Simulation summary

Q: What does DD-PBE0 on r²SCAN geometries give for Rh interstitial in a-Ta3N5 (charge +3, Fermi level at mid-gap, mean over cells' lowest sites) (remark: not checked against measurements; a learned potential made the glass)?
A: The solution energy (against a free Rh atom) is -5.68 eV.

Q: What does transition-state theory with Eckart tunneling on PBE0-D3(BJ)//ωB97X-D3(BJ) give for the gas-phase protolysis NbF2I3 + HI → NbFI4 + HF (remark: the same calculation in ωB97M-V missed its lab check on rates)?
A: The log10 of the rate constant in cm³ molecule⁻¹ s⁻¹ (100 °C, high-pressure limit) is -19.8, the log10 of the rate constant in cm³ molecule⁻¹ s⁻¹ (200 °C, high-pressure limit) is -18.5, the log10 of the rate constant in cm³ molecule⁻¹ s⁻¹ (300 °C, high-pressure limit) is -17.6 and the log10 of the rate constant in cm³ molecule⁻¹ s⁻¹ (400 °C, high-pressure limit) is -17.0.

Task: estimate the r2SCAN meta-GGA result for O on N's site next to a vacancy of N in β-Si3N4 (P63/m) (on the N site with 3 Si neighbours at a mean 1.73 Å and the N site with 3 Si neighbours at a mean 1.74 Å, net spin 0 μB at charge -2 and 1 μB at charge -3) (remark: such energies were too low in their lab check).
Answer: vertical photoionization energy (electron release from charge -3) 1.58 eV and vertical emission energy if radiative (hole capture at charge -3) 3.41 eV

Q: What does r²SCAN + T-matrix and Boltzmann transport give for a Co_In center in c-In2O3 (S6-symmetric In site, charge +1, 1 unpaired electron, no free-carrier scattering, 1e20 defects/cm³) (remark: this method missed its lab check on dopants that give free carriers; leaves out scattering by the defect's spin or reorientation; the change in the bonds probably reaches beyond the atoms calculated)?
A: The mean phonon-defect scattering rate from the mass change alone (0.5 THz) is 0.0037 ns⁻¹, the mean phonon-defect scattering rate from the mass change alone (1 THz) is 0.056 ns⁻¹, the mean phonon-defect scattering rate from the mass change alone (1.5 THz) is 0.29 ns⁻¹, the mean phonon-defect scattering rate from the mass change alone (2 THz) is 0.97 ns⁻¹, the mean phonon-defect scattering rate from the mass change alone (3 THz) is 9.7 ns⁻¹ and the mean phonon-defect scattering rate from the mass change alone (4 THz) is 22 ns⁻¹.

Q: What does r2SCAN meta-GGA give for a Si_Au center in Al2Au (Fm-3m)?
A: The Bader charge of Si is -2.83 e, the magnetic moment of Si is 0 μB, the relaxation volume is -1.6 Å³ and the shortest Si-Al distance is 2.65 Å.

Task: estimate the LAK on r²SCAN geometries result for diamond-cubic Ge (Fd-3m) with 3.12% of its atoms replaced by Cd (1.4×10²¹ cm⁻³) (periodic array of neutral dopants, at the undoped r2SCAN lattice, no spin-orbit coupling, conduction band edge taken at L) (remark: the same calculation in HSE06 missed its lab check).
Answer: calculated change in the band gap (undoped host with as many holes in jellium) 0.014 eV, rise of the absorption edge (undoped host with as many holes in jellium) 1.207 eV, optical effective mass (undoped host with as many holes in jellium) 0.375 m_e and unscreened plasma energy (undoped host with as many holes in jellium) 3.17 eV

Task: estimate the optB88-vdW//rev-vdW-DF2 result for H transfer from adsorbed SiH2I2 to the surface, leaving adsorbed SiHI2, on Si-terminated C54-TiSi2(111) already bearing 4.4 CH3CH(CH3)O per square nanometer (1.36 nm² cell) (remark: the same calculation in rev-vdW-DF2 missed its lab check on clean surfaces' barriers; the layer has a lower arrangement that the search missed; the surface itself rearranges; counts from the reactant's rearranged layer; the top may be too high, as its layer is in a higher form than the reactant's; the search may have missed a lower arrangement of the layer).
Answer: energy of the transition state relative to the gas-phase reactant 1.62 eV

Q: What does HSE06 hybrid DFT give for a Sn_Zn center in TeZn (F-43m) (net spin 1 μB at charge +1 and 0 μB at charge 0)?
A: The transition level above valence band (+1/0) is 1.05 eV and the transition level below conduction band (+1/0) is 1.19 eV.

Q: What does RPBE//r²SCAN+rVV10 give for the reaction TiCl4 → TiCl3* + Cl* (dissociative adsorption) on pristine Au(111) surface (1.16 nm² cell) (remark: not checked against measurements)?
A: The adsorption energy before reaction (negative if bound) is 0.45 eV and the reaction energy (from the separated reactants to the product) is 1.58 eV.

Task: estimate the r²SCAN+rVV10 with HSE06 band edges + a hydrogenic model with r²SCAN's band mass result for a Ca_Ga center in AlGaSb2 (P-4m2) (an ordered alloy, in the growth that favours it most, with chemical potentials relative to the elements of -2.25 eV for Ca and -0.41 eV for Ga) (remark: not checked against measurements).
Answer: formation energy with Fermi level at valence band top (charge 0) 2.41 eV

Q: What does r2SCAN meta-GGA give for a freestanding 3.16-nm-thick (010)-oriented thin film of HfSi2 (Cmcm) (21 atomic layers, both faces Si-terminated and cut 2.10 Å above the next Hf layer, 300 K, current along [001]) (remark: not checked against measurements)?
A: The ballistic conductance per width (Fermi level shifted by -0.2 eV) is 18.1 G₀/nm, the ballistic conductance per width (Fermi level shifted by -0.1 eV) is 16.9 G₀/nm, the ballistic conductance per width (Fermi level shifted by +0.1 eV) is 16.9 G₀/nm and the ballistic conductance per width (Fermi level shifted by +0.2 eV) is 18.8 G₀/nm.

Task: estimate the r²SCAN with semicore states result for an O atom (bonded to 2 In and 1 Ga at 1.84 to 2.13 Å) in amorphous In-Ga oxide (In:Ga = 2:1) (defect-free, quenched sample 3) (remark: such values missed their lab check; a learned potential made the glass).
Answer: quadrupole coupling C_Q of ¹⁷O 3.03 MHz

Q: What does optB88-vdW//rev-vdW-DF2 give for the surface reaction *HCl → *Cl + *H on the Ru(0001) surface already carrying 6.9 chlorine atoms per nm² (1.02 nm² cell) (remark: not checked against measurements; an adsorbed state may be short-lived)?
A: The reaction energy (each species adsorbed separately) is -0.64 eV.

Task: estimate the LAK on r²SCAN geometries result for an O atom (bonded to 2 Ga and 1 Zn; 3.16 Å from the defect) at interstitial H (charge +1; as a hydroxyl; nearest metals Ga at 2.4 Å, Zn at 2.4 Å, Ga at 2.7 Å, Ga at 2.7 Å and Zn at 2.9 Å) in amorphous Ga-Zn-O with Ga:Zn = 1:1 (remark: such values missed their lab check; a learned potential made the glass; includes a lasting rearrangement of the glass).
Answer: quadrupole coupling C_Q of ¹⁷O 3.79 MHz

Task: estimate the ωB97X-D3(BJ) result for the gas-phase formation of AlCl3 and HF from AlCl2F and HCl by protonolysis.
Answer: reaction entropy at 298 K and 1 bar -10.7 J/(mol K) and zero-point contribution to the reaction enthalpy 4.1 kJ/mol

Task: estimate the r²SCAN on HSE06 geometries result for the (Sr_Hf–H_i) defect complex in HfO2 (Pca21) (charge 0, spin 1/2, about C1 symmetry, nucleus: O with 1 O at 2.06 Å and 4 Hf at 2.18 to 2.32 Å, 2.06 Å from the atom with the most spin) (remark: this charge is never the stable one; the electron may be partly the host's own; in a test radical the isotropic part was over 25% off the all-electron value).
Answer: isotropic ¹⁷O hyperfine coupling a -92.3 MHz and axial ¹⁷O hyperfine coupling b (A∥ = a + 2b) -59.1 MHz

Task: estimate the HISS result for an N vacancy near the interface of SiO2 on Si3N4 (model 2) (6.3 Å into the amorphous Si3N4 from interface 2, at a site bonded to 3 Si) (remark: one site in one model; its rebonding leaves an atom further out short of a bond; the same calculation in HSE06 missed its lab check).
Answer: effective correlation energy U (charge +2) 0.35 eV

Q: What does HSE06 hybrid DFT give for a vanadium atom occupying a Ti lattice site in rutile O2Ti (P42/mnm) (charge -1, spin 1, about D2h symmetry, nucleus: Ti with 6 O at 1.89 to 2.00 Å, 2.92 Å from the atom with the most spin, mean of 2 alike)?
A: The net spin on the atom (in its Voronoi cell) is 0.015 electrons, the net s spin on the atom (in its PAW sphere) is 0.001 electrons and the net d spin on the atom (in its PAW sphere) is 0.014 electrons.

Q: What does RPBE//rev-vdW-DF2 give for Cp ligand loss, Al(CH3CH(CH2)CH3)2(C5H5)(ads) → Al(CH3CH(CH2)CH3)2(ads) + C5H5(ads), on the Al-terminated Ni2Al3(10-11) surface (remark: this method puts whole depositions too far uphill; an adsorbate's ring lies on the surface, and has nearly left its metal)?
A: The reaction energy (each species adsorbed separately) is -0.79 eV.

Q: What does r²SCAN+rVV10 on rev-vdW-DF2 geometries give for an ordered monolayer of C6H6O (R-OH → RO* + ½ H2, R = phenyl) on clean iridium (111) surface (3.93 molecules per nm², 2 per cell) (remark: not checked against measurements)?
A: The work function of the uncoated surface is 5.65 eV.

Q: What does r2SCAN meta-GGA give for Si_db + O (site back-bonded to three Si) near the interface of an Al2O3 film on a Si(001) substrate (0.9 Å into the Si from interface 1, the upper (001) face of Si against Al2O3) (remark: one site in one model; the site was built around H, so may be tight; a lower structure may be missing; the passivant also bonds to other atoms; not checked against measurements)?
A: The binding energy (positive if bound) relative to a free O atom (charge -1 before and after) is 6.67 eV, the binding energy (positive if bound) relative to a free O atom (Fermi level at the VBM of Si) is 6.29 eV, the binding energy (positive if bound) relative to a free O atom (Fermi level at mid-gap of Si) is 6.67 eV and the binding energy (positive if bound) relative to a free O atom (Fermi level at the CBM of Si) is 6.67 eV.

Task: estimate the rev-vdW-DF2//r²SCAN+rVV10 result for the removal of one surface atom as NbF3(g) on initially clean Nb(110) after adsorption of 19.6 F atoms per nm² (0.92 nm² cell) (remark: not checked against measurements; a rebuilt layer, which a real surface needn't reach; an upper bound).
Answer: removal energy (at the easiest site found, with any ligands taken from the surface) 4.05 eV

Task: estimate the HSE06 ΔSCF on r²SCAN geometries result for the (Be_Si–Cl_C) defect complex in 4H-CSi (P63mc) (4H polytype, charge +1, on the C site with 4 Si at 1.89 Å and the Si site with 4 C at 1.89 to 1.90 Å, atom: Be with 3 C at 1.80 to 1.81 Å and 1 Cl at 2.25 Å, part of the defect) (remark: such values missed their lab check, which had only other elements).
Answer: core-level Be 1s binding-energy shift (relative to Be on Si's site at charge -2) 1.84 eV

Q: What does RPBE give for Mg substituting for Cu at the (211) twin boundary of θ-CuAl2 (1.36 solute atoms per nm²) (remark: not checked against measurements; may include another fault beside the boundary; a lower, rearranged form isn't counted)?
A: The segregation energy from the same sort of site in bulk CuAl2 (negative if bound) (most stable site) is -0.59 eV.

Q: What does HSE06 hybrid DFT give for an adatom of K on free-standing monolayer 1T-HfSe2 (remark: depends on the cell's size; not checked against measurements)?
A: The formation energy when neutral (from bcc K) is -1.52 eV.

Q: What does r²SCAN+rVV10 on r²SCAN geometries give for H-free amorphous silicon oxycarbide (9% C) with one extra Y atom (mean over cells' lowest sites) (remark: not checked against measurements; the glass is a bond-switching model)?
A: The transition level above valence band (+1/0) is 3.64 eV.

Q: What does r²SCAN on r²SCAN+rVV10 geometries give for 2H-MoS2 (P63/mmc) with Cl on 1% of the S sites (3.7×10²⁰ cm⁻³) (bulk layered crystal, periodic array of neutral dopants, at the undoped r2SCAN+rVV10 lattice, site symmetry m, no spin-orbit coupling) (remark: not checked against measurements; another form is close in energy, and other methods may prefer it)?
A: The energy of the conduction valley at K relative to the band edge (undoped host) is 0.064 eV and the change on doping in the energy of the conduction valley at K relative to the band edge is 0.001 eV.

Q: What does HSE06 + a hydrogenic model with r²SCAN's band mass give for a Li_In center in zinc-blende InSb (remark: an unsure finite-size correction; spin-orbit coupling matters here, and is left out; this method missed its lab check)?
A: The transition level above valence band (0/-1) is 0.02 eV, the transition level below conduction band (0/-1) is 0.35 eV, the transition level above valence band (-1/-2) is 0.07 eV and the transition level below conduction band (-1/-2) is 0.30 eV.

Q: What does HSE06 hybrid DFT give for Hf on Al's site next to Zn on Al's site in alpha-Al2O3 (R-3c) (charge +1, spin 1/2, about C1 symmetry, nucleus: O with 2 Al at 1.86 to 1.88 Å, 1 Hf at 2.09 Å and 1 Zn at 2.12 Å, 3.99 Å from the atom with the most spin) (remark: HSE06, which gave the structure, may spread the hole too far)?
A: The principal ¹⁷O hyperfine value (smallest in size) is -0.81 MHz, the principal ¹⁷O hyperfine value (middle in size) is -0.83 MHz, the principal ¹⁷O hyperfine value (largest in size) is -55.2 MHz and the core-polarization part of the isotropic ¹⁷O hyperfine coupling is 15.1 MHz.

Task: estimate the G0W0@ωB97X-D3(BJ)//ωB97X-D3(BJ) result for gaseous Ti(MeCp)Br3 (name: tribromo(methylcyclopentadienyl)titanium) (remark: not checked against measurements).
Answer: binding energy of occupied level 13 (counted from the highest, with levels of like energy grouped) 15.3 eV, binding energy of occupied level 14 (counted from the highest, with levels of like energy grouped) 15.3 eV, binding energy of occupied level 15 (counted from the highest, with levels of like energy grouped) 17.7 eV, binding energy of occupied level 16 (counted from the highest, with levels of like energy grouped) 18.7 eV, binding energy of occupied level 17 (counted from the highest, with levels of like energy grouped) 19.1 eV and binding energy of occupied level 18 (counted from the highest, with levels of like energy grouped) 22.3 eV

Task: estimate the HSE06 hybrid DFT result for the (Sr_Hf–Y_Hf) defect complex in HfO4Zr (Pc) (an ordered alloy, in its lowest form at each charge) (remark: the pair may not be bound; its two charges lie on unlike sites or axes; not checked against measurements).
Answer: transition level above the valence band top at a hydrostatic volume change of -1.5% (-1/-3) 1.515 eV, transition level above the valence band top at a hydrostatic volume change of +1.5% (-1/-3) 1.447 eV, transition level above the valence band top at -2% biaxial strain in the (001) plane (-1/-3) 1.548 eV, transition level above the valence band top at +2% biaxial strain in the (001) plane (-1/-3) 1.419 eV, transition level above the valence band top at -1% strain under uniaxial stress along [100] (-1/-3) 1.447 eV and transition level above the valence band top at +1% strain under uniaxial stress along [100] (-1/-3) 1.508 eV

Q: What does r2SCAN meta-GGA give for Ru at the coincidence interface of Ir(111) with N-terminated wurtzite AlN(000-1) (most stable interstitial site, one solute atom per 0.77 nm², matched at 4:3 surface cells, rotated by 30°, AlN strained by 1% and 1%) (remark: not checked against measurements; an idealized interface, with no sites tried inside the AlN)?
A: The segregation energy from a substitutional site in bulk Ir (negative if bound) is 0.34 eV.